Task: estimate the r2SCAN result for NiCoCaSi2 (space group P42/mmc, no. 131).
Answer: energy of formation -0.59 eV per atom

Task: estimate the PBEsol result for Cu8RuCoPt4 (space group P2/m, no. 10).
Answer: energy of formation 0.00 eV per atom

Task: estimate the HSE06 result for AuPdV2 (space group P4/mmm, no. 123).
Answer: energy of formation -0.08 eV per atom

Q: What does LDA give for PtRu8 (space group I4/mmm) (remark: doubtful: it includes the strain energy of another functional's geometry)?
A: The energy of formation is 0.08 eV per atom.

Task: estimate the PBEsol result for BaSbAsO6 (space group P312, no. 149).
Answer: energy of formation -1.94 eV per atom

Q: What does PBEsol give for TlAl7Ir2Ba2 (space group P2/m, no. 10)?
A: The energy of formation is -0.41 eV per atom.

Task: estimate the SCAN+rVV10 result for RuIr3Rh4Mn4Si4 (space group P-43m, no. 215) (remark: doubtful: it includes the strain energy of another functional's geometry).
Answer: energy of formation -0.70 eV per atom

Task: estimate the HSE06 result for K8AgAuBr6 (space group Immm).
Answer: energy of formation -1.44 eV per atom

Task: estimate the r2SCAN+rVV10 result for AlPtCoTi (space group I-4m2, no. 119).
Answer: energy of formation -0.77 eV per atom

Q: What does optB88-vdW give for GaInS3 (space group R3m, no. 160) (remark: doubtful: it includes the strain energy of another functional's geometry)?
A: The energy of formation is -0.69 eV per atom.

Q: What does PBEsol give for CdAu3Mn (space group P21/m, no. 11)?
A: The energy of formation is -0.08 eV per atom.

Q: What does HSE06 give for high-temperature cubic SnNi3 (remark: doubtful: it includes the strain energy of another functional's geometry)?
A: The energy of formation is -0.16 eV per atom.
Measurements on SnNi3 (LT, P63/mmc) find a formation enthalpy of -99.6 kJ/mol (298 K, nominal composition Ni0.74Sn0.26, tin solution calorimetry).

Task: estimate the HSE06 result for W2ZrNbC4 (space group Imma, no. 74) (Imma order with 46% unlike pairs) (remark: doubtful: it includes the strain energy of another functional's geometry).
Answer: energy of formation -0.35 eV per atom

Q: What does PBEsol give for AgPdLa2O6 (space group R-3, no. 148)?
A: The energy of formation is -1.95 eV per atom.

Q: What does RPA@r2SCAN give for CdSc2O4 (space group P-42m)?
A: The energy of formation is -2.74 eV per atom.

Task: estimate the r2SCAN result for Ga2BaO4 (space group Pnma, no. 62).
Answer: energy of formation -2.26 eV per atom